| Compound | System | Theory | d_min(H–Mo), adsorbate H to surface Mo [Å] |
|---|---|---|---|
| H adatom on Mo(110) precovered with 2.7 N(CH₃)₂ per nm² | 1.12 nm² cell | rev-vdW-DF2 | 1.93 |